When In3GaAs2Sb2 (C2/m) is calculated with PET-MAD-S 1.6 (machine-learned potential), the K_0 is 54 GPa. We ran r2SCAN on Mg4AgAu5InHg (P2/m) and found that its ΔE_f is -0.41 eV/atom. We ran r2SCAN+SOC on a neutral N interstitial in Ta4Nb2C3 (P31m) (27-atom cell, from the pure elements) (remark: doubtful: it includes the strain energy of another functional's geometry) and found that its formation enthalpy is -1.69 eV. We ran WC on Ga2Ge2O7 (C2/c) and found that its computed bandgap is 2.76 eV. We ran HISS on the (001) surface plane of Mg5TiIr6 (Immm) (19.5 Å thick layer) and found that its density of electronic states g(E) within roughly 0.2 eV on either side of the Fermi level is 0.280 states/eV per atom. When Mg2Ge2PSbAs2 (C2) is calculated with PET-OMat-S (machine-learned potential), the mean atomic volume is 26.3 Å3/atom. When CsRb3Pd2H4 (Amm2) is calculated with HSE06, the K_0 is 14 GPa. We ran HSE06 on the neutral point defect V_{W} (14-fold site) in Nb5W4Al (P4/mmm) (supercell of 40 atoms) and found that its density of electronic states g(E) within roughly 0.4 eV on either side of the Fermi level is 0.537 states/eV per atom. When P substituting for S (site 1 of 3) in Ag2CdGeS4 (Pmn21) (1 in 16) is calculated with r2SCAN+D3(BJ), the net spin magnetic moment per cell is 1 μ_B and the maximum local spin moment is 0.305 μ_B. When the neutral point defect Cu_{Al} (next to 6 Al, 3 Co and 3 Cu) in CoCuAl4 (P3m1) (supercell of 24 atoms) is calculated with LDA (remark: doubtful), the net spin magnetic moment per cell is 1.967 μ_B. When a neutral N interstitial in Ti3GeN (Cmcm) (30-atom cell) is calculated with HISS, the density of electronic states g(E) within roughly 0.4 eV on either side of the Fermi level is 0.356 states/eV per atom. We ran r2SCAN+rVV10 on the (11-20) surface plane of VMo2CrN4 (P-6m2) (4.1 Å thick layer) and found that its surface energy σ is 3.12 J m-2. When the (100) surface of Hf2Co2Au (P4/mbm) (6.9 Å film) is calculated with r2SCAN, the ⟨d_NN⟩ is 2.554 Å, the extent of the slab's atomic coordinates along the surface normal is 5.426 Å and the shortest interatomic distance is 2.443 Å. We ran HISS on the (100) surface plane of Mg2Zn3S5 (I-4m2) (5.8 Å thick layer) and found that its computed smallest direct gap is 3.895 eV. When τ-MnAl (P4/mmm) is calculated with vdW-DF2, the density of electronic states g(E) within roughly 0.4 eV on either side of the Fermi level is 0.639 states/eV per atom, the spin polarisation of the electronic states near the Fermi level is -29.50 % and the maximum local spin moment is 2.271 μ_B. When MnAl (τ, P4/mmm) is measured, the ordered moment is 1.94 μB (for Mn). We ran HSE06 on a 2D form of SnSbTe3 (P2_1/m) (1-layer-thick film) and found that its density of electronic states g(E) within roughly 0.2 eV on either side of the Fermi level is 0.368 states/eV per atom. We ran HSE06 on the point defect S_{F} (site 1 of 3) in NiBiF5 (C2/c) (1/20 substitution) (remark: not the ground state) and found that its computed largest gap near E_F is 2.353 eV, its computed E_gap (HOMO-LUMO) is 1.910 eV, its net spin magnetic moment per cell is 9 μ_B and its maximum local spin moment is 1.802 μ_B. We ran PBEsol on the neutral point defect V_{Ge} in Ag2SnGeBr6 (R3) (40-atom cell, chemical potentials of the pure elements) and found that its formation enthalpy is 1.35 eV. When a (11-20)-oriented film of CoCuSn4 (t_film ≈ 9 Å, surface ∥ parent {110}_cubic) is calculated with PBEsol, the lattice parameter a is 7.629 Å, the length of lattice vector b is 7.655 Å, the ⟨d_NN⟩ is 2.600 Å and the geometric thickness (center to center of the outermost atoms) is 6.763 Å. We ran LDA on the (010) surface plane of SrMgH4 (Cmc2_1) (19.9 Å thick layer) and found that its conduction band minimum below the vacuum level is 2.43 eV. When the (11-20) surface plane of Ta3VN4 (P-6m2) (4.3 Å thick layer) is calculated with r2SCAN, the surface energy σ is 3.37 J m-2. When KRhSe2 (R-3m) is calculated with PBEsol+DMFT, the largest long-lived d-shell local moment in the paramagnetic state is 0.003 μ_B and the highest instantaneous on-site magnetic moment of the d electrons is 1.169 μ_B. When the (100) surface of Sr2MnO3Cl (P4/nmm) (3.9 Å film) is calculated with PBEsol+DMFT, the largest long-lived d-shell local moment in the paramagnetic state is 3.883 μ_B and the highest instantaneous on-site magnetic moment of the d electrons is 3.968 μ_B. When Zn4Cd6SeSTe8 (P1) is calculated with PBE0, the computed bandgap is 2.29 eV. When Cd5HgSe6 (P31m) is calculated with HSE06, the ΔE_f is -0.68 eV/atom. When Ga8Te5S3 (Pm) is calculated with HSE06+D3(BJ), the computed bandgap is 1.28 eV. When the neutral point defect O_{i} in Cu2NiSnO4 (P2/m) (supercell of 32 atoms) is calculated with r2SCAN, the net spin magnetic moment per cell is 10 μ_B and the maximum local spin moment is 1.665 μ_B. When the point defect Sc_{Hf} (site 2 of 2) in SrHf3As4 (P6_3/mmc) (1/18 substitution) is calculated with PBEsol, the density of electronic states g(E) within roughly 0.4 eV on either side of the Fermi level is 0.334 states/eV per atom. We ran r2SCAN on the point defect Cl_{S} in a sheet of Ta2S (1/8 substitution) and found that its substitutional energy is 0.71 eV. We ran HSE06 on the neutral point defect V_{Ta} (site 2 of 2) in ZrTa3C4 (I4/mmm) (32-atom cell, chemical potentials of the pure elements) (remark: doubtful: it includes the strain energy of another functional's geometry) and found that its formation enthalpy is 5.24 eV. We ran r2SCAN+D3(BJ)-ATM on the (11-20) surface plane of YAgS2 (P3m1) (4.0 Å thick layer) and found that its computed bandgap is 2.62 eV. When MgPdF6 (R-3) is calculated with HISS, the computed smallest direct gap is 5.291 eV.